Computed values

According to r2SCAN+rVV10, an isolated Mo atom on Ir(111) precovered with 1/4 monolayer of S (remark: the adatom is metastable, as it's lower once it enters or rearranges the surface; the added element's arrangement is assumed) has a nearest-neighbor Ir distance at the lowest-energy site of 2.25 Å, a Δz from the clean surface's topmost atom, at the most stable binding site of 0.17 Å, a net Bader charge at the lowest-energy adsorption site of 1.07 e and an adatom spin moment magnitude (Hirshfeld) at the preferred adsorption site of 0.00 Bohr magnetons.